Simulation summary

AlN(10-10) terminated by Al–NH2 and N–H groups (one per surface Al and N, respectively), reaction N-AlMeCl* + NH2 → N-AlMe(NH2)* + Cl (ligand's substitution by a radical; following N-H* + AlMe2Cl → N-AlMeCl* + CH4; the grafted Al is bonded to one N and one NH2 of the surface), 0.93 nm² cell / r²SCAN+rVV10 (remark: charges from the smooth valence density) / Bader charge QB (reacting Al, TS): 2.38 e / Bader charge QB (reacting Cl, TS): -0.56 e / Bader charge QB (reacting N, TS): -1.21 e